According to ωB97M-V/SMD//B3LYP-D4, oxalic acid cleavage of the In-O bond in In(OH)2(H2O)-OIn(OH)2(H2O), a cluster model of In2O3, in aqueous solution (3 added explicit waters, c(etchant) = 1 mol/L, via initial addition of the new group to the metal) (remark: this method missed its lab check; includes the metal's uptake of water; the metal may hold too few waters; forms with a further bridge, which can be much lower, were left out) has a ΔG of the product complex vs. separated reactants (25 °C) of -116.6 kJ/mol.
According to LC-ωPBE-D3(BJ)/SMD//B3LYP-D4, the aqueous cleavage of the Si-Si bond of Si(OH)3-SiH(SiH3)2 (a cluster model of silicon) by F⁻ (3 further explicit waters, etchant at 1 mol/L, associative path) (remark: this method missed its lab check) has a ΔG of the product complex vs. separated reactants (25 °C) of -55.7 kJ/mol.
According to ωB97M-V/SMD//B3LYP-D4, the breaking of the Si-O bond in Si(OH)3-OB(OH)3⁻ (a model cluster for borosilicate glass) by H2F3⁻ in aqueous solution (3 extra explicit H2O, [etchant] = 1 M, associative pathway) (remark: this method missed its lab check; continuum solvation is poor at so high a charge) has a ΔG of the product complex vs. separated reactants (25 °C) of -12.6 kJ/mol.
At the r²SCAN-D4/SMD//B3LYP-D4 level, the aqueous cleavage of the Si-Si bond of SiF2-Si on an edge of a ten-atom silicon cage capped with H, as on a (100) face (a cluster model of silicon), by F⁻ with NH4⁺ (associative route in 1 M pre-associated etchant with 3 extra explicit solvent waters) (remark: this method missed its lab check) shows a ΔG of the product complex vs. separated reactants (25 °C) of -99.1 kJ/mol.
At the LC-ωPBE-D3(BJ)/SMD//B3LYP-D4 level, the aqueous oxidation of the Si-Ge bond of Si(GeH3)(OH)F-GeH3 (a cluster model of SiGe) by HO2⁻ (3 further explicit waters, etchant at 1 mol/L, multistep oxidation) (remark: this method missed its lab check) shows a ΔG of the product complex vs. separated reactants (25 °C) of -478.8 kJ/mol.
At the ωB97M-V/C-PCM//B3LYP-D4 level, HF/H3O⁺-mediated cleavage of the Ge–N bond in aqueous solution (oxidised germanium nitride surface modelled as a GeF3-NHGe(OH)3 cluster) (associative route in 1 M pre-associated etchant with 3 extra explicit solvent waters) (remark: this method missed its lab check) shows a ΔG of the product complex vs. separated reactants (25 °C) of -55.9 kJ/mol.
At the ωB97M-V/C-PCM//B3LYP-D4 level, the breaking of the Si-Ge bond in a cluster model of SiGe, Si(OH)2F-GeH3, on reaction with OH⁻ in the aqueous phase (3 extra explicit H2O, [etchant] = 1 M, associative pathway) (remark: this method missed its lab check) shows a ΔG of the product complex vs. separated reactants (25 °C) of -115.8 kJ/mol.
At the r²SCAN-D4/SMD//B3LYP-D4 level, the aqueous cleavage of the Si-O bond of Si(OSiH3)3-OSiH3 (a cluster model of SiO2) by H2F3⁻ (3 further explicit waters, etchant at 1 mol/L, associative path) (remark: this method missed its lab check) shows a ΔG of the product complex vs. separated reactants (25 °C) of 33.2 kJ/mol.
According to r²SCAN-D4/SMD//B3LYP-D4, the aqueous-phase reaction of NH2O⁻ with the hydrogen-terminated Si10 cage that cleaves the Si(OH)F-Si bond at an edge site representing the (100) surface (3 extra explicit H2O, [etchant] = 1 M, associative pathway) (remark: this method missed its lab check) has a ΔG of the product complex vs. separated reactants (25 °C) of -101.8 kJ/mol.
At the ωB97M-V/C-PCM//B3LYP-D4 level, the aqueous cleavage of the Si-O bond of Si(OSiH3)2(O⁻)-OSiH3 (a cluster model of SiO2 in an alkali) by water (helped by H3PO4) (3 extra explicit H2O, [etchant] = 1 M, associative pathway) (remark: this method missed its lab check) shows a ΔG of the product complex vs. separated reactants (25 °C) of -47.0 kJ/mol.
According to ωB97M-V/SMD//B3LYP-D4, the OH⁻-induced splitting of the Si–Si linkage in Si(SiH3)3-SiH3 (a molecular model of silicon) in water with N(CH3)4⁺ present (associative route in 1 M pre-associated etchant with 3 extra explicit solvent waters) (remark: this method missed its lab check) has a ΔG of the product complex vs. separated reactants (25 °C) of -52.7 kJ/mol.
At the PBE0-D3(BJ)/SMD//B3LYP-D4 level, the breaking of the Si-Ge bond in a cluster model of SiGe, Si(GeH3)(OH)2-GeH3, on reaction with OH⁻ in the aqueous phase (6 extra explicit H2O, [etchant] = 1 M, associative pathway) (remark: this method missed its lab check) shows a ΔG of the product complex vs. separated reactants (25 °C) of -99.6 kJ/mol.